Task: estimate the DFT-PBEsol result for tetragonal Ga2CuPd (space group P4/mmm, tetragonal).
Answer: volume 13.8 Å³ per atom

Task: estimate the DFT-PBEsol result for L10 VIr (space group P4/mmm).
Answer: calculated band gap 0.00 eV

Q: What does DFT-PBEsol give for rhombohedral SnPbO3 (space group R-3, rhombohedral) (remark: without LO-TO splitting)?
A: The top optical phonon is 610 cm⁻¹.

Task: estimate the HSE12s result for Y3Zn2In (space group P4/mmm).
Answer: calculated band gap 0.00 eV

Q: What does SCAN give for tetragonal Ba4GeP (space group P4/mmm, tetragonal) (remark: doubtful: it includes the strain energy of another functional's geometry)?
A: The energy of formation is -0.78 eV per atom.

Q: What does DFT-PBEsol give for V2CuSi (space group P4/mmm)?
A: The energy of formation is -0.30 eV per atom.

Task: estimate the DFT (LDA) result for rhombohedral CuCoSr2 (space group R3m, rhombohedral).
Answer: volume 26.9 Å³ per atom

Task: estimate the DFT-PBEsol result for rhombohedral Ga2Zn2Al2Sr (space group R-3m, rhombohedral).
Answer: density of states within about 0.2 eV of the Fermi level 0.335 states/eV per atom

Task: estimate the LC-ωPBE+SOC result for GeSiO3 (space group R-3).
Answer: volume 13.0 Å³ per atom

Task: estimate the CHGNet 0.3.0 (machine-learned potential) result for Hf3ZrTi2Au3Cu3 (space group Cmm2) (+2.4% uniaxial strain along [001]).
Answer: volume 17.8 Å³ per atom

Q: What does MS1 give for BaIrPdO6 (space group P312)?
A: The energy of formation is -1.22 eV per atom.

Task: estimate the MACE-MPA-0 (machine-learned potential) result for orthorhombic AgLiS (space group Cmme, orthorhombic).
Answer: volume 19.8 Å³ per atom